Calculated properties

* amorphous InGaZnO4 surface at a coverage of 6.9 OH per nm², surface Zn atom (bonded to 4 O; 2.6 Å below the adsorbate-free surface's top heavy atom) beside the adsorbed product of the step O-BCl2* + H2O → O-BCl(OH)* + HCl (earlier: BCl3 binds at O-H and loses Cl as HCl), adsorption density 0.86 nm⁻²: r²SCAN+rVV10 (remark: one small patch, and a learned potential made the glass; the surface is metastable, as it has a lower form; the product may have lower forms) smallest bonded Zn–O distance 1.90 angstrom, Zn-O bond length (max) 2.02 angstrom
* individual copper atom adsorbed on the (111) surface of platinum under an equibiaxial compressive strain of 3%: transition-state theory on PBEsol with r²SCAN+rVV10's prefactor (remark: not checked against measurements) per-path rate constant for hopping in the lowest-barrier direction at 25 °C 4.7e+09 s⁻¹, per-path rate constant for hopping in the lowest-barrier direction at 100 °C 1.6e+10 s⁻¹, per-path rate constant for hopping in the lowest-barrier direction at 250 °C 6.9e+10 s⁻¹
* hydroxylated monoclinic HfO2(001), with 7.6 bridging OH per nm², band of the O-H stretch of hydrogen-bonded OH bonded to two Hf (3 modes per cell) at the reacting site before the step O-H* + MoO2Cl2 → O-MoO2Cl* + HCl, 1.1 nm² cell: PBEsol (remark: not checked against measurements) IR intensity per cell with the field normal to the surface 7.7 km/mol
* amorphous Al2O3 on amorphous InGa3Zn2O8, O atom (bonded to 3 Ga at 1.96 to 2.02 Å and 1 In at 2.24 Å; 3.0 Å from the defect's centre; 6.3 Å into the amorphous InGa3Zn2O8 from the other interface) at interstitial O (charge -2; 6.5 Å into the amorphous InGa3Zn2O8 from the interface) in a stack: r²SCAN ΔSCF on HSE06 geometries (remark: atoms' shifts narrowly missed their lab check; one small model of the interface; includes a wider rearrangement of the stack; atoms move off their sites) O 1s binding energy shift relative to the average inside the defect-free amorphous InGa3Zn2O8 -1.07 eV
* AuAl2 in Fm-3m, Na migration by the vacancy mechanism, on Al's site, paired with a vacancy of Al: PBEsol on r²SCAN geometries (remark: the same calculation in r2SCAN missed its lab check) diffusion activation energy at constant vacancy concentration 0.71 eV
* zero-bias MIM junction of FE Hf0.5Zr0.5O2(001) (Pca2_1) with W(110) on both sides, 8 cation planes thick, ordered alloy, bcc W strained to fit the film, abrupt single-domain model, polarization counted from cubic fluorite, with 1/6 O added for each outermost cation at its top interface, at the bottom electrode: r²SCAN+rVV10 (remark: this method missed its lab check; includes any change in the interface's bonding) ΔφBn on switching P from pointing toward the electrode to pointing away from it -0.44 eV, effective screening length -0.033 angstrom
* TiSi2 in Fddd, free-standing 0.62 nm thick (010) film, with a the shortest axis and c the longest, 9 atomic layers, both faces Si-terminated and cut 0.72 Å above the next Ti layer, with 4.9 F atoms/nm² adsorbed in an ordered layer on the top face: r2SCAN (remark: not checked against measurements) adsorption energy per F atom relative to ½ F2 (negative = bound, no ZPE) -4.45 eV
* Ni impurity at the hcp Ru (11-24)[1-100] symmetric tilt GB, on Ru sites, solute coverage 1.55 atoms/nm²: r2SCAN minimum Ni-Ru internuclear distance 2.31 angstrom, net Bader charge of the Ni solute atom -0.02 e, increase in normal expansion over the pure, solute-free grain boundary -0.04 angstrom
* zinc-blende SiGe in F-43m, #216, Re replacing Si, an ordered alloy, charge +1, spin 1, about Td symmetry, nucleus: Re with 4 Ge at 2.46 Å, part of the defect and with the most spin: DD-PBE0 on HSE06 geometries (remark: transition-metal guests' couplings missed their lab check; the orbital term is left out, and may be large) anisotropic ¹⁸⁷Re hyperfine constant b (A∥ = a + 2b) 0.00 MHz
* α-cristobalite SiO2(101) with a single-silanol density of 4.9 × 10^14 cm⁻², etch step (*NH)2(*O)SiF + HF(g) + NH3(g) → (*NH)(*O)SiF2···*NH2 + NH3(g) (HF adding across the Si-N back bond, with NH3 as the proton's relay; NH in place of two of the site's O neighbours), in-plane supercell area: 1.63 nm2: r²SCAN+rVV10 (remark: this method missed its lab check on barriers; a higher saddle may lie on the way; the saddle covers only a later part of the step) activation energy from the adsorbed state 0.62 eV, transition-state energy relative to the separated reactants -0.92 eV, max_(i<j) (Ej − Ei) along the reaction path, including desorption 0.92 eV
* amorphous In-Ga-Zn-O (In:Ga:Zn = 1:3:2), Zn atom (bonded to 4 O; 3.75 Å from the defect) at an O vacancy holding one H (charge +1; as H on metal; the missing O was bonded to 2 In and 1 Ga; nearest metals In at 1.9 Å, In at 2.1 Å, Ga at 2.8 Å, Zn at 3.3 Å and Ga at 3.4 Å): LAK on r²SCAN geometries (remark: such values missed their lab check; a learned potential made the glass) C_Q(⁶⁷Zn) 29.1 MHz
* IrAl in Pm-3m, #221, free-standing wire, 2.44 nm across and running along [100],, 104 atoms per unit cell, composition Al52Ir52, T = 300 K, transport along the wire axis, projected onto atomic spheres: r2SCAN fraction of the ballistic conductance carried by undercoordinated atoms 61.0 %
* hydroxylated wurtzite ZnO(0001), with 5.6 bridging OH per nm², ordered monolayer of the aminosilane C22H49NSi (O-H* + R-SiMe2(NMe2) → O-SiMe2R* + HNMe2, R = octadecyl), 2.22 molecules per square nanometre, with 2 in the computational cell: optB88-vdW on rev-vdW-DF2 geometries (remark: this kind of calculation missed its lab check; the polar slab has an unscreened field; such changes were mostly too negative) ΔWF upon coating (vacuum-level offset, band bending not included) 0.62 eV
* diamond cubic silicon, Te–Te complex (Te_Si–Te_Si), most stable geometry for each charge state: r2SCAN P_min (q = 0), lowest principal value of the elastic dipole tensor Pij (P > 0 for expansion) 13.8 eV, P2 (q = 0), elastic dipole tensor eigenvalue with P1 ≤ P2 ≤ P3 (positive for expansion) 13.8 eV, elastic dipole tensor, max. principal value (q = 0, > 0 for expansion) 14.1 eV
* In-Ga-O in the amorphous phase (In:Ga at. ratio 1:5), O atom (neighbours Ga at 1.83 Å (which has 4 O), Ga at 1.89 Å (5 O), In at 2.14 Å (5 O)), pristine structure from quench run 4, 1 eV line broadening, absolute energy scale set by the measured peak of ZnO: r²SCAN with half a core hole (remark: such values missed their lab check; a learned potential made the glass) O K-edge XANES onset energy at σ = 0.25 Mb 532.22 eV, O K-edge absorption centroid position in the 528–548 eV window 539.35 eV, oxygen K-edge absorption peak energy (1st of 3 peaks) 537.3 eV, position of the 2nd of 3 oxygen K-edge absorption peaks 540.1 eV, hν at O K-edge XAS peak 3 of 3 542.7 eV
* hafnium silicate in I41/amd, #141, Bi replacing Hf, charge state 0, S = 1/2, approximately D2d symmetry: HSE06 total spin population on the Bi atoms 0.27 electrons, total spin population on the Hf atoms -0.01 electrons, total spin population on the O atoms 0.72 electrons, total spin population on the Si atoms 0.02 electrons
* theta-alumina, Hf–Mg complex (Hf_Al–Mg_Al), charge +1, spin 1/2, on the Al site with 6 O at a mean 1.93 Å and the Al site with 6 O at a mean 1.93 Å, about C1 symmetry, nucleus: O with 2 Al at 1.83 to 1.96 Å and 1 Mg at 2.08 Å, with the most spin: HSE06 (remark: HSE06, which gave the structure, may spread the hole too far) oxygen-17 hyperfine interaction tensor eigenvalue closest to zero 69.5 MHz, intermediate-magnitude principal value of the ¹⁷O hyperfine tensor 70.0 MHz, ¹⁷O HFC principal value Aii (greatest in magnitude) -288 MHz, core spin-polarisation contribution to A_iso(¹⁷O) 100 MHz
* atomic F adsorbed on Al-terminated NiAl(100): rev-vdW-DF2 ΔZPE_ads 0.05 eV, net atoms-in-molecules (AIM) charge of the adsorbate -0.91 e, adsorbate-induced work function change, one adsorbate per 1.0 nm² 0.33 eV, highest unscaled harmonic adsorbate frequency ω_max 563 1/cm
* bare Co(0001) surface, ordered monolayer of the phosphonic acid C7H9O3P (R-PO(OH)2 → RPO3H* + ½ H2, R = benzyl), 3.17 molecules per square nanometre, with 1 in the computational cell: rev-vdW-DF2 (remark: not checked against measurements; uncertain by about 0.2 μB) m_spin(coated FM slab) − m_spin(uncoated FM slab) 0.0 μB per molecule
* wurtzite AlN containing 8.33 at.% yttrium relative to total cations, (0001) film, +2% biaxial strain, Al44Y4N48 SQS cell, homogeneous polarization switching via the h-BN-like structure: r²SCAN+rVV10 V‡ per cation site 19.90 Å^3, axial ratio c/a of the saddle-point configuration 1.364, theoretical E_gap (at the transition state) 3.12 eV
* gaseous GaMe(NH2)2, name: diamido(methyl)gallium: binary-encounter-Bethe (BEB) theory on G0W0 levels//ωB97X-D3(BJ) (remark: not checked against measurements) electron energy at the ionization cross section maximum 77 eV
* magnesium oxide in Fm-3m, #225, Ge replacing Mg, net charge +2 e: HSE06 (partly with r²SCAN force constants) + T-matrix (remark: not checked against measurements; the defect's scattering is probably a little low; a charged defect's resonance can depend on the cell's size) ν_res, lowest resonant scattering frequency of phonons, sharp or broad, from phase shifts 11 THz
* reaction Al(CH3CH(CH2)CH3)2(acac)* → Al(CH3CH(CH2)CH3)(acac)* + CH3CH(CH2)CH3* on Al/Cu-terminated θ-CuAl2(101), acac: acetylacetonate: r²SCAN+rVV10//rev-vdW-DF2 (remark: this method puts whole depositions too far uphill) ΔEr (each adsorbed species calculated separately) -0.87 eV
* clean θ-TaN(0001) (Ta-terminated), ordered monolayer of the thiol C8H18S (R-SH → RS* + ½ H2, R = octyl): rev-vdW-DF2 (remark: not checked against measurements; the uncoated surface has a lower, rebuilt form; a small difference, which magnifies errors) grafting energy per additional molecule between grafting densities of 3.84 and 4.48 nm⁻² (negative = favourable) -3.9 eV, grafting energy per additional molecule between grafting densities of 4.48 and 5.38 nm⁻² (negative = favourable) -1.9 eV
* H/Ge(110) at a coverage of one H on every top-layer Ge atom, etch step (*Ge)(*GeH)Ge(OH)2 + HF(g) → (*Ge)GeF(OH)2 + *GeH2 (HF breaking the Ge-Ge chain bond; once the site has reacted with 1 H2O), lateral cell size: 1.36 nm²: rev-vdW-DF2//r²SCAN+rVV10 (remark: not checked against measurements) energy of adsorption before reaction (negative = favourable) -0.58 eV, E_rxn (product minus isolated reactants) 0.33 eV, reaction energy from separated reactants to product at the most favorable site found 0.02 eV
* hydroxylated m-ZrO2(-111) with 4.5 bridging OH/nm², band of the Hf-O stretch of O bonded to Hf and Zr (one mode per cell) at the reacting site before the step O-H* + O-HfCl3* → (O)2HfCl2* + HCl (earlier: HfCl4 binds at O-H and loses Cl as HCl), slab model with a cell area of 1.3 nm²: rev-vdW-DF2 (remark: not checked against measurements) IR intensity per cell with the field normal to the surface 16 km/mol
* Ga-Zn-O in the amorphous phase (Ga:Zn at. ratio 2:1), O atom (bonded to 3 Ga at 1.84 to 2.10 Å), pristine, quenched model 8: LAK on r²SCAN geometries (remark: such values missed their lab check; a learned potential made the glass) oxygen-17 quadrupolar coupling C_Q 4.61 MHz
* reaction of the OH⁻ anion with Si(GeH3)(OH)2–GeH3 (model compound for SiGe) that cleaves the Si–Ge linkage in water, without additional explicit water molecules, etchant 1 mol L⁻¹, associative route: ωB97M-V/SMD//B3LYP-D4 (remark: this method missed its lab check; with so few waters the separated reactants lie too high, so the etchant seems too reactive) free energy of the pre-reaction complex with respect to the isolated reactants at 25 °C -55.1 kJ/mol, free energy of TS1 (Si–O formation with H transfer) relative to the isolated reactants at 25 °C -0.6 kJ/mol, ΔG of the first intermediate (adduct) vs. separated reactants at 25 °C -55.3 kJ/mol, G(INT2) − G(separated reactants) at 25 °C (bond broken, new group on the center) -95.1 kJ/mol, Gibbs free energy change at 25 °C from the isolated reactants to the third transition state (transfer of hydrogen) -76.1 kJ/mol, relative free energy of the product complex (PC) at 25 °C, with the sum of the isolated reactants set to zero -138.9 kJ/mol
* 2H polytype of WS2 (P63/mmc) with antimony replacing 6.25% of the sulfur (2.3×10²¹ dopant atoms per cm³), layered bulk, periodic dopants (q = 0), undoped r2SCAN+rVV10 cell, w/o SOC: HSE06 on r²SCAN+rVV10 geometries (remark: not checked against measurements; its carriers are neither clearly free nor bound) energy of the conduction valley at 0.25 of the way from K to H relative to the band edge in the undoped host 0.125 eV
* rhombohedral lithium niobate in R3c, #161, Cu replacing Nb: r²SCAN with HSE06 band edges (remark: such peaks were too low in GaN; this method missed its lab check on levels) PL peak position for radiative hole capture by the -3 charge state 1.94 eV
* N diffusion along the Σ11 (332)[1-10] symmetric tilt grain boundary in bcc Ta: PBEsol (remark: the same calculation in r2SCAN missed its lab check) segregation energy relative to the most stable site in bulk Ta (negative = favourable) -0.55 eV
* antimony-doped CdTe (F-43m) with a dopant concentration of 9.0×10²⁰ atoms/cm³ (6.25% of the tellurium replaced), neutral dopants in a periodic supercell, lattice constants fixed at the undoped r2SCAN+rVV10 values, without SOC: LAK on r²SCAN geometries (remark: the same calculation in HSE06 missed its lab check; the mass is rough, as the band is strongly mixed) hole optical effective mass 0.627 m_0, plasma energy Ep without background dielectric screening 1.41 eV